Computed values

GaB$_{2}$As$_{2}$Sb (P3m1)
functional: PBE
elastic constant C44: 59.85 GPa
Poisson's ratio (Hill average): 0.207
Vickers hardness (empirical estimate): 9.668 GPa
longitudinal speed of sound in a polycrystal: 5.673 km/s
transverse speed of sound in a polycrystal: 3.449 km/s
elastic Debye temperature: 427.7 K